Simulation summary

According to PBE+U, FeNaP2O7 (space group #4) has a heat of formation of -2.52 eV per atom.
At the SevenNet-0 (machine-learned potential) level, PbTiSr2O6 (space group #123) shows a B0 of 130 GPa.
At the DFT (PBEsol) level, ZnCd5S6 (space group #156) shows an average volume per atom of 23.8 Å³ per atom.
At the DFT (r2SCAN) level, C49 zirconium disilicide shows an electronic DOS in a window of about ±0.2 eV centered on the Fermi energy of 0.233 states/eV per atom.